Calculated properties

Compound & Functional & Remark & Reaction threshold energy from thermochemistry at 0 K [eV] \\
\hline
ion-pair production in the gas phase (e + IrH$_{2}$F → IrHF⁺ + H⁻ + e) & ωB97M-V//ωB97X-D3(BJ) & not checked against measurements & 11.72 \\
gas-phase dissociative electron attachment e⁻ + SiMe(NCO) → Si(NCO) + CH3⁻ & B2GP-PLYP-D3(BJ)//ωB97X-D3(BJ) & not checked against measurements & 3.09 \\
gas-phase dissociative ionization e⁻ + AlMe(NEtMe) → AlMe⁺ + NEtMe + 2 e⁻ & PBE0-D3(BJ)//ωB97X-D3(BJ) & not checked against measurements & 10.02 \\
dissociative electron ionisation of an isolated RuF2(CO)2 molecule into RuF2(CO)⁺, neutral CO and 2 outgoing electrons & r2SCAN-D4//ωB97X-D3(BJ) & not checked against measurements; a ground state's spin is unsure & 10.98 \\